Simulation summary

Crystal; Symmetry; System; Method; Remark; Result
GaN(0001) with a 3:4 ratio of adsorbed F to top-layer Ga; -; "surface N atom (bonded to 4 Ga; 2.6 Å below the surface's top heavy atom; one of 5 alike)"; PBEsol ΔSCF on r²SCAN+rVV10 geometries; "its lab check passed, but had no case like this; the slab has an unscreened polarization field"; binding energy E_b of the nitrogen 1s level with respect to the vacuum level on a scale anchored to one measured peak 404.01 eV
Pt; Fm-3m; C trapped at a vacancy, C next to 5 Pt; r2SCAN meta-GGA; "not checked against measurements; run without spin, though r2SCAN would give the crystal moments"; "interstitial C–vacancy binding energy without zero-point correction (positive = attractive) 0.15 eV; vacancy trapping energy of interstitial carbon with zero-point correction (positive when trapping is favorable) 0.17 eV"
amorphous SiO2 surface with an OH density of 4.1 nm⁻²; -; "reaction O-H* + Hf(OtBu)4 → O-Hf(OtBu)3* + tBuOH (Hf(OtBu)4 = tetrakis(tert-butoxo)hafnium) at a full inhibitor layer of bis(dimethylamino)dimethylsilane (bound by SiMe2(NMe2)2 + H* → SiC4H12N* + C2H7N; 2.1 per nm²), in-plane cell area 1.45 nm²"; rev-vdW-DF2//r²SCAN+rVV10; "not checked against measurements; one patch of a glass that a learned potential made; the slab has a lower form"; "TS energy relative to separated reactants 1.00 eV; energy change of reaction from isolated reactants to adsorbed products 0.35 eV; E(separated products) − E(separated reactants) 0.34 eV"
amorphous InGaZnO4 of low density (4.75 g/cm³); -; O atom (neighbours Ga at 1.85 Å (which has 4 O), In at 2.13 Å (5 O), In at 2.14 Å (5 O)), defect-free, quenched sample 1, 1 eV broadening, energy scale calibrated to ZnO's measured peak; r²SCAN with half a core hole; "not checked against measurements; a learned potential made the glass"; "σ_peak (O K-edge absorption, 1st of 3 peaks) 1.16 Mb; O K-edge XAS intensity at the top of peak 2 of 3 (as a cross section) 0.69 Mb; O K-edge NEXAFS cross section at the 3rd of 3 maxima 0.77 Mb"
m-zirconium(IV) oxide; -; zirconium vacancy (V(Zr)), net spin moment: 0 μB for charge 0, 1 μB for charge -1; r2SCAN meta-GGA; "a lower electronic state was found; one vibration describes it poorly; from an extrapolated curve; such barriers missed their lab check, and real ones can be far lower"; height of the crossing point above the initial-state minimum in the configuration coordinate diagram, electron capture at q = 0 0.04 eV
4H-carborundum; -; diffusion of interstitial germanium, path: the lowest for long-range travel within one plane, charge +2; HSE06 hybrid DFT; not checked against measurements; migration barrier 2.19 eV
non-crystalline In-Zn oxide of metal composition In:Zn = 1:5; -; "Zn atom (neighbours O at 1.91, 1.96, 2.01 and 2.02 Å; nearest metal In at 2.86 Å; 4.79 Å from the defect) at an O vacancy (charge +1; the missing O was bonded to 4 Zn; nearest metals Zn at 1.8 Å, Zn at 2.1 Å, Zn at 2.3 Å, Zn at 2.6 Å and Zn at 3.6 Å)"; LAK on r²SCAN geometries; "a learned potential made the glass; it may ionize in a larger cell; this form is never the stable one in HSE06"; "s-projected atomic spin population (PAW sphere) 0.004 electrons; atomic p spin population (PAW sphere) 0.003 electrons; n_d↑ − n_d↓ in the atom's PAW sphere 0.002 electrons"
wz-AlN with a cation-site Er concentration of 8.33%; -; zero stress, one Al44Er4N48 SQS supercell, coherent switching path through the planar layered-hexagonal structure; r2SCAN meta-GGA; "the same calculation in r2SCAN+rVV10 missed its lab check; real films switch at far lower fields"; "intrinsic coercive field from max. dE/dP along the path, forward switching 29.8 MV/cm; intrinsic coercive field from the maximum slope of the switching path, backward 29.2 MV/cm"
diamond cubic elemental silicon; Fd-3m, No. 227; substitutional sulfur impurity (S(Si)), chemical potentials referenced to the elemental phases; rev-vdW-DF2 with HSE06 band edges; not checked against measurements; "formation energy with the Fermi level at midgap 1.05 eV; favoured charge state with the Fermi energy at the middle of the band gap 1 e"
NH3 adsorbed on Mo/Si-terminated tetragonal MoSi2(110); -; -; r²SCAN+rVV10//rev-vdW-DF2; the same calculation in rev-vdW-DF2 missed its lab check; adsorption energy E_ads (negative = bound) -1.26 eV
polar Pca2₁ HfO2 containing Ca on 3.12% of cation sites together with compensating O-site vacancies on 1.56% of O sites; -; (111) layer under equibiaxial strain of -1%, one Hf31CaO63 special quasi-random cell, domain-wall-free switching through Pbcm with oxygen displaced across the cation layers; HSE06 on r²SCAN+rVV10 geometries; not checked against measurements; ferroelectric switching barrier 186.2 meV per formula unit
a-GeS2; -; one H2 molecule, single-cell bottleneck, center-to-nearest-atom distance 2.47 Å in the pristine glass, closest approach 2.48 Å between H and S; r²SCAN+rVV10; a learned potential made the glass; "hop length 4.2 Å; Δr_max of the glass atoms (initial to final state of the jump) 0.2 Å; migration energy E_m for that individual jump from its shallower side, computed with coarser settings 0.22 eV; energy barrier for that single jump from its lower-energy side at coarser settings 0.26 eV"